Task: estimate the RPBE on rescaled rev-vdW-DF2 geometries result for outward hopping of atomic C at the Ru(0001) facet (1.7 C atoms/nm², from its most stable site up to 2.15 Å deep to that on the surface).
Answer: Ea (overall, without ZPE) 0.35 eV

Q: What does HSE06-D3(BJ)//r²SCAN+rVV10 give for the reaction AsH3(g) + Cl* → AsH2* + HCl(g) (exchange with a surface group; the two bonds swap partners) at a surface Ge atom next to Si on chlorine-terminated Si(001)-2×1 surface (2.36 nm² cell) (remark: not checked against measurements; includes a rearrangement after desorption)?
A: The overall barrier for reaction and desorption, taken as the largest uphill energy difference from any earlier to any later state is 0.72 eV.

Q: What does HSE06-D3(BJ)//r²SCAN+rVV10 with a CCSD(T) cluster correction give for the etch step (*Ge)SiH2F + H(g) → *Ge• + SiH3F(g) (H• breaking the last Si-Ge back bond, from the Si side) on Ge(111) surface with each topmost Ge atom bonded to one H atom (1.25 nm² cell) (remark: this method missed its lab check on barriers; no saddle was found; semilocal DFT tends to lower or remove radicals' barriers; the barrier from the intact adsorbed state is unknown)?
A: The overall reaction barrier, taken as the greatest climb from any state to a later one on the energy profile including desorption is 0.22 eV.

Q: What does RPBE on rescaled rev-vdW-DF2 geometries give for inward diffusion of N at the Si-terminated hexagonal MoSi2(10-11) surface (1.4 N atoms/nm², from its most stable site on the surface to that up to 2.15 Å deep) (remark: not checked against measurements)?
A: The Ea (overall, without ZPE) is 1.32 eV.

Task: estimate the BEEF-vdW on rescaled rev-vdW-DF2 geometries result for outward hopping of atomic H at the Cu(111) facet (the most weakly bound atom of an adsorbed layer of 9.9 H atoms/nm² (5 per cell), with the others left on the surface, from its most stable site up to 2.15 Å deep to that on the surface) (remark: not checked against measurements; the saddle leads to a state with another adatom moved).
Answer: Ea (overall, without ZPE) 0.18 eV

Task: estimate the BEEF-vdW on rescaled rev-vdW-DF2 geometries result for H diffusion into the Al/Ni-terminated NiAl(110) surface (the most weakly bound atom of an adsorbed layer of 10.0 H atoms/nm² (7 per cell), with the others left on the surface, from its most stable site on the surface to that up to 2.15 Å deep) (remark: not checked against measurements).
Answer: Ea (overall, without ZPE) 1.10 eV

Q: What does rev-vdW-DF2//r²SCAN+rVV10 give for the etch step (*Si)3Si• + Cl2(g) → (*Si)3SiCl + Cl(g) (the dangling bond taking Cl from Cl2) on Si(111) surface with each topmost Si atom bonded to one H atom (1.15 nm² cell) (remark: r2SCAN+rVV10 missed its lab check on barriers; no saddle was found; other bonds change too; semilocal DFT tends to lower or remove radicals' barriers; the barrier from the intact adsorbed state is unknown)?
A: The overall reaction barrier, taken as the greatest climb from any state to a later one on the energy profile including desorption is 1.60 eV.

Q: What does HSE06-D3(BJ)//r²SCAN+rVV10 with a ωB97M-V cluster correction give for the etch step (*CH2)(*O)2SiF + HF(g) + H2O(g) → (*CH2)(*O)SiF2 + *OH + H2O(g) (HF breaking the Si-O back bond, with H2O as the proton's relay; CH2 in place of one of the site's O neighbours) on α-cristobalite SiO₂(101) surface with 4.9 single silanols/nm² (1.63 nm² cell) (remark: r2SCAN+rVV10 missed its lab check on barriers; a better way to the gas may need less)?
A: The overall reaction barrier, taken as the greatest climb from any state to a later one on the energy profile including desorption is 1.46 eV.